an isolated pair of neutral H and In atoms, lowest electronic state found, relative to the separate atoms by scalar-relativistic PBE0 (remark: not checked against measurements) -> interaction energy (0.25 Å apart) 647.2 eV, interaction energy (0.3 Å apart) 440.0 eV, interaction energy (0.35 Å apart) 305.4 eV, interaction energy (0.4 Å apart) 215.7 eV, interaction energy (0.45 Å apart) 155.1 eV, interaction energy (0.5 Å apart) 113.7 eV
isolated neutral Sr–Au atom pair, lowest electronic state found, relative to the separated-atom limit by scalar-relativistic r2SCAN (remark: not checked against measurements) -> interaction energy (0.35 Å apart) 10175.8 eV, interaction energy (0.4 Å apart) 7015.0 eV, interaction energy (0.45 Å apart) 4929.8 eV, interaction energy (0.5 Å apart) 3499.0 eV, interaction energy (0.6 Å apart) 1884.4 eV, interaction energy (0.7 Å apart) 1097.3 eV
isolated neutral Ne–Cu atom pair, lowest electronic state found, relative to the separated-atom limit by scalar-relativistic r2SCAN (remark: not checked against measurements) -> interaction energy (0.45 Å apart) 771.9 eV, interaction energy (0.5 Å apart) 559.6 eV, interaction energy (0.6 Å apart) 314.6 eV, interaction energy (0.7 Å apart) 189.1 eV, interaction energy (0.8 Å apart) 117.2 eV, interaction energy (0.9 Å apart) 71.88 eV
an isolated pair of neutral Co and Pt atoms, lowest electronic state found, relative to the separate atoms by scalar-relativistic ωB97M-V (remark: not checked against measurements; lacks spin-orbit coupling, which matters here) -> interaction energy (1 Å apart) 148.7 eV, interaction energy (1.1 Å apart) 90.78 eV, interaction energy (1.2 Å apart) 55.76 eV, interaction energy (1.3 Å apart) 34.09 eV, interaction energy (1.4 Å apart) 20.56 eV, interaction energy (1.5 Å apart) 12.00 eV
an isolated pair of neutral Ne and P atoms, lowest electronic state found, relative to the separate atoms by scalar-relativistic MP2 (remark: not checked against measurements) -> interaction energy (0.8 Å apart) 87.20 eV, interaction energy (0.9 Å apart) 52.17 eV, interaction energy (1 Å apart) 32.31 eV, interaction energy (1.1 Å apart) 20.80 eV, interaction energy (1.2 Å apart) 13.96 eV, interaction energy (1.3 Å apart) 9.782 eV
isolated neutral Be–Fe atom pair, lowest electronic state found, relative to the separated-atom limit by scalar-relativistic LDA (remark: not checked against measurements) -> interaction energy (0.1 Å apart) 7552.4 eV, interaction energy (0.125 Å apart) 5288.1 eV, interaction energy (0.15 Å apart) 3880.8 eV, interaction energy (0.2 Å apart) 2255.9 eV, interaction energy (0.25 Å apart) 1393.8 eV, interaction energy (0.3 Å apart) 904.4 eV
isolated neutral N–Ir atom pair, lowest electronic state found, relative to the separated-atom limit by scalar-relativistic CCSD(T) (remark: not checked against measurements) -> interaction energy (0.2 Å apart) 8444.2 eV, interaction energy (0.3 Å apart) 3382.1 eV, interaction energy (0.35 Å apart) 2264.6 eV, interaction energy (0.4 Å apart) 1563.2 eV, interaction energy (0.45 Å apart) 1112.6 eV, interaction energy (0.5 Å apart) 811.0 eV
isolated neutral Cl–Pt atom pair, lowest electronic state found, relative to the separated-atom limit by scalar-relativistic PBE0 (remark: not checked against measurements) -> interaction energy (0.7 Å apart) 601.9 eV, interaction energy (0.8 Å apart) 360.6 eV, interaction energy (0.9 Å apart) 217.6 eV